Compound	Case	Method	Remark	net charge on C from ground-state IAO population analysis [e]
SiO2/4H-SiC structure with polar interfaces	C atom (bonded to 1 Cl at 1.77 Å and 3 Si at 1.87 to 1.88 Å; bonded to the added Cl; 1.0 Å into the 4H-SiC from the interface at the C face (000-1) of 4H-SiC) at a C dangling bond (backed by three Si) with added Cl (charge 0; 0.1 Å into the 4H-SiC from the interface at the C face (000-1) of 4H-SiC) in a stack	DFT-HSE06	one small model of the interface	-0.80